DFT results

Q: What does HSE06 give for neutral antisite phosphorus on the aluminum sublattice (next to 2 As and 2 P) in Al4PAs2Sb (Amm2) (32-atom host supercell)?
A: The theoretical largest spacing between adjacent energy levels near the Fermi level is 0.774 eV and the theoretical occupied-unoccupied gap is 0.774 eV.

Q: What does optB86b-vdW give for neutral antisite aluminum on the rhodium sublattice in RhPdCuAl (F-43m) (32-atom host supercell)?
A: The DOS within ~0.4 eV of E_F is 0.317 states/eV per atom.

Q: What does r2SCAN give for Cu substituting for Pd (next to 6 Ag and 6 Pd) in PtPd2Ag3 (P-3m1) (8.33% Cu)?
A: The a-axis lattice constant is 5.651 Å, the lattice parameter c is 6.927 Å, the ⟨d_NN⟩ (dopant site, 12-fold coordination) is 2.800 Å and the change in average atomic volume is -0.431 %.

Q: What does PBEsol give for an indium dopant on a magnesium site (site 1 of 3) in Mg5ZnGa6 (Immm) (1 out of 15)?
A: The energy of substitution is 0.4 eV.

Task: estimate the AK13 result for a neutral Cu-on-Se antisite (4-fold site) in CsCuZrSe3 (Cmcm) (36-atom cell).
Answer: theoretical largest spacing between adjacent energy levels near the Fermi level 1.119 eV and theoretical occupied-unoccupied gap 0.000 eV

Task: estimate the LDA result for a nanosheet of InGaSe2 (Pmma) (2-layer-thick film).
Answer: EA 4.7 eV

Q: What does LDA+SOC give for neutral antisite magnesium on the copper sublattice in Mg3Y2Cu (R-3m) (24-atom supercell, referenced to the pure elements) (remark: doubtful: it includes the strain energy of another functional's geometry)?
A: The energy of formation is -0.5 eV.

Task: estimate the r2SCAN result for Mg3MoN4(110) surface (C2/m) (11.2 Å thick).
Answer: EA 2.5 eV

Q: What does HSE06 give for Cd4ZnSTe2Se2 (C2)?
A: The theoretical VBM–CBM gap is 1.4 eV.

Q: What does r2SCAN give for HfMo3 (Immm)?
A: The bulk elastic modulus is 214 GPa.

Q: What does MGGAC give for a (10-10) surface slab of Rb2NaRhBr6 (~13 Å thick, indexed on the ordered crystal's axes, outermost Rb replaced by Cs)?
A: The theoretical E_g (direct) is 2.571 eV.

Q: What does r2SCAN give for Pt2CuZn(100) surface (I4/mmm) (7.9 Å thick)?
A: The specific surface energy is 1.9 J/m2.

Q: What does r2SCAN+D3(BJ) give for a neutral missing oxygen atom in tetragonal bismuth(III) oxychloride (24-atom supercell, referenced to the pure elements)?
A: The energy of formation is 4.2 eV.

Task: estimate the PBEsol result for Ge substituting for C in RbCrC2O6 (R-3) (1 in 8).
Answer: net spin magnetisation per cell 12 Bohr magnetons and maximum local spin moment 2.567 Bohr magnetons

Task: estimate the vdW-DF3-opt2 result for a hafnium dopant on a tantalum site in TaCu3Zn2 (P4/mmm) (1 out of 4).
Answer: DOS within ~0.4 eV of E_F 0.437 states/eV per atom

Q: What does MACE-MPA-0 (machine-learned potential) give for Mg2Hg2ZnCd3S8 (Pm)?
A: The G_VRH is 16.18 GPa, the Hill-averaged Young's modulus is 44.00 GPa, the max. Γ phonon freq. (computed cell) is 327.7 1/cm, the E_mix (ref. MgHgZn2S4 and MgHgCd2S4, both R3m) is 1.543 meV/atom, the Poisson's ratio (Voigt–Reuss–Hill average) is 0.359 and the longitudinal acoustic velocity (polycrystalline average) is 3.993 km s⁻¹.

Q: What does PBEsol give for Sc4RhAu2Ag(11-20) surface (R-3m) (11.8 Å thick)?
A: The work function φ is 3.6 eV.

Q: What does r2SCAN+SOC give for PdWP2 (P63/mmc)?
A: The DOS within ~0.4 eV of E_F is 0.263 states/eV per atom.

Q: What does PBEsol give for a neutral missing sulfur atom in Cd3S2Se (Immm) (30-atom supercell, referenced to the pure elements)?
A: The energy of formation is 1.9 eV.

Task: estimate the LDA result for a (001) surface slab of ScTiSi (~7 Å thick, indexed on the ordered crystal's axes, outermost Sc replaced by Y).
Answer: DOS within ~0.2 eV of E_F 0.767 states/eV per atom

Task: estimate the HSE06 result for a phosphorus dopant on an oxygen site (next to 1 Nb and 2 Sc) in wolframite-type scandium orthoniobate (1 out of 16).
Answer: theoretical occupied-unoccupied gap 1.360 eV, net spin magnetisation per cell 1 Bohr magnetons and maximum local spin moment 0.264 Bohr magnetons

Task: estimate the HSE06 result for A15 Ti3Ir (Pm-3n) (remark: doubtful: it includes the strain energy of another functional's geometry).
Answer: E_f -0.6 eV/atom

Q: What does PBEsol give for a tin dopant on an arsenic site (site 2 of 3) in SrPt4As6 (C2/c) (1 out of 24)?
A: The energy of substitution is 1.0 eV.

Q: What does r2SCAN+D3(BJ) give for a bismuth dopant on a molybdenum site (site 1 of 2) in ZrTaMo2S8 (Pmm2) (1 out of 4)?
A: The DOS within ~0.4 eV of E_F is 0.422 states/eV per atom.

Task: estimate the BEEF-vdW result for the (10-10) surface of NiGaF6 (R-3) (7.1 Å film).
Answer: maximum local spin moment 2.008 Bohr magnetons

Q: What does HSE06+D3 give for a nanosheet of 1T-vanadium dibromide (1-layer-thick film) (remark: not the ground state)?
A: The energy of cleavage is 0.2 J/m2.

Task: estimate the r2SCAN result for CuAuSn(110) surface (F-43m) (6.4 Å thick).
Answer: average nearest-neighbor distance 2.599 Å, height difference between the highest and lowest nuclei in the film 4.336 Å and shortest nearest-neighbor distance 2.580 Å

Q: What does HSE06 give for Nb substituting for Zr in CaY2ZrP4 (P2/m) (1 in 4) (remark: doubtful: it includes the strain energy of another functional's geometry)?
A: The energy of substitution is 1.9 eV.

Q: What does PBEsol give for a boron dopant on a carbon site in alpha-titanium aluminium carbide 312 (1 out of 16)?
A: The energy of substitution is 1.5 eV.

Task: estimate the r2SCAN result for CdAs4 (P21/c).
Answer: a-axis lattice constant 5.495 Å, lattice parameter b 5.552 Å and lattice parameter c 8.134 Å

Q: What does MGGAC give for Sc5RhIn4(101) surface (P4/mmm) (12.5 Å thick) (remark: doubtful)?
A: The degree of spin polarisation around E_F is 14.46 %.

Q: What does HSE06 give for a gallium dopant on a silicon site (next to 3 Ge and 1 Si) in Ge3Si (C2) (1 out of 6)?
A: The theoretical largest spacing between adjacent energy levels near the Fermi level is 0.952 eV and the theoretical occupied-unoccupied gap is 0.000 eV.